DFT results

Within DFT-r2SCAN, a hydrogen–carbon defect pair (H_i–C_Si) in beta-Si3N4 (M_tot = 0 μ_B at q = -1, M_tot = 1 μ_B at q = -2) (remark: it has rearranged away from the named sites; one charge is never the lowest (negative U); one vibration describes it poorly; from an extrapolated curve; such barriers missed their lab check, and real ones can be far lower) is found to have a classical barrier to electron trapping by the defect in charge state -1, from configuration-coordinate curves of 0.37 eV, a non-radiative electron-capture barrier by Marcus theory, starting from charge state -1 of 0.16 eV and a Marcus barrier for valence-band hole capture by the -2 charge state of 0.54 eV.

Molybdenum on the gallium site (MoGa) in gallium nitride (GaN) (M_tot = 0 μ_B at q = +3, M_tot = 1 μ_B at q = +2) was studied in DFT-HSE06 (remark: from an extrapolated curve; such barriers missed their lab check, and real ones can be far lower), where its classical barrier to electron trapping by the defect in charge state +3, from configuration-coordinate curves equals 1.27 eV.

Within DFT-HSE06, interstitial carbon (C_i) in monoclinic HfO2 (P2_1/c) (M_tot = 1 μ_B at q = +1, M_tot = 0 μ_B at q = 0) (remark: the host also self-traps holes; from an extrapolated curve; such barriers missed their lab check, and real ones can be far lower) is found to have a classical hole-capture energy barrier from the crossing of the configuration-coordinate curves, initial charge 0 of 1.25 eV.

Within DFT-HSE06, interstitial hydrogen (H_i) in baddeleyite (ZrO2) (M_tot = 0 μ_B at q = +1, M_tot = 1 μ_B at q = 0) (remark: one charge is never the lowest (negative U); from an extrapolated curve; such barriers missed their lab check, and real ones can be far lower) is found to have a classical barrier to electron trapping by the defect in charge state +1, from configuration-coordinate curves of 0.07 eV and a non-radiative electron-capture barrier by Marcus theory, starting from charge state +1 of 0.09 eV.

Within HISS, fluorine on the oxygen site (FO) in α-quartz SiO2 (μ_tot(q = 0) = 1 μB, μ_tot(q = -1) = 0 μB, q = 0 in a metastable atomic configuration) (remark: one charge is never the lowest (negative U); it has rearranged away from the named sites; one vibration describes it poorly; from an extrapolated curve; such barriers missed their lab check, and real ones can be far lower) is found to have a classical hole-capture energy barrier from the crossing of the configuration-coordinate curves, initial charge -1 of 1.50 eV.

A tin-vacancy complex (VSi–SnSi) in Si (M_tot = 2 μ_B at q = 0, M_tot = 1 μ_B at q = -1) was studied in DFT-r2SCAN (remark: it has rearranged away from the named sites; the spin is unsure; such barriers missed their lab check, and real ones can be far lower), where its classical barrier to electron trapping by the defect in charge state 0, from configuration-coordinate curves equals 1.03 eV, its non-radiative electron-capture barrier by Marcus theory, starting from charge state 0 equals 0.53 eV and its Marcus barrier for valence-band hole capture by the -1 charge state equals 1.58 eV.

Nitrogen on the oxygen site (NO) in monoclinic Ga2O3 (at the O site with 3 Ga neighbors (average distance 1.91 Å), spin moment 0 μB in the +3 charge state and 1 μB in the +2 charge state, with the +3 charge state in a metastable structure) was studied in HISS (remark: one charge is never the lowest (negative U); a lower electronic state was found; such barriers missed their lab check, and real ones can be far lower), where its classical barrier to electron trapping by the defect in charge state +3, from configuration-coordinate curves equals 1.09 eV and its non-radiative electron-capture barrier by Marcus theory, starting from charge state +3 equals 0.99 eV.

Within HISS, selenium on the oxygen site (SeO) in indium gallium zinc oxide (InGaZnO4) (P2/m) (cation-ordered structure, O site coordinated by 1 Ga + 3 In, average distance 2.15 Å, total magnetic moment 1 μB for q = +1 and 0 μB for q = 0, metastable configuration for q = +1) (remark: one charge is never the lowest (negative U); from an extrapolated curve; such barriers missed their lab check, and real ones can be far lower) is found to have a classical hole-capture energy barrier from the crossing of the configuration-coordinate curves, initial charge 0 of 0.07 eV.

Within HISS, N on Si's site in zinc-blende SiGe (F-43m) (an ordered alloy, net spin 0 μB at charge +1 and 1 μB at charge 0) (remark: from an extrapolated curve; such barriers missed their lab check, and real ones can be far lower) is found to have a classical barrier to electron trapping by the defect in charge state +1, from configuration-coordinate curves of 1.81 eV.

The carbon vacancy (VC) in 4H-SiC (P6_3mc) (C(k) site, total magnetization 0 μ_B (q = +2) and 1 μ_B (q = +1)) was studied in DFT-r2SCAN (remark: from an extrapolated curve; such barriers missed their lab check, and real ones can be far lower), where its classical barrier to electron trapping by the defect in charge state +2, from configuration-coordinate curves equals 0.51 eV.

Within HISS, Ga on Hf's site in HfZrO4 (Pc) (net spin 1 μB at charge 0 and 0 μB at charge -1) (remark: the same atoms are lower as another defect; the host also self-traps holes; such barriers missed their lab check, and real ones can be far lower) is found to have a classical hole-capture energy barrier from the crossing of the configuration-coordinate curves, initial charge -1 of 0.00 eV and a Marcus barrier for valence-band hole capture by the -1 charge state of 0.00 eV.

Within HISS, interstitial gold (Au_i) in alpha-Al2O3 (R-3c) (M_tot = 1 μ_B at q = 0, M_tot = 0 μ_B at q = -1) (remark: one charge is never the lowest (negative U); one vibration describes it poorly; such barriers missed their lab check, and real ones can be far lower) is found to have a classical barrier to electron trapping by the defect in charge state 0, from configuration-coordinate curves of 1.20 eV and a non-radiative electron-capture barrier by Marcus theory, starting from charge state 0 of 0.33 eV.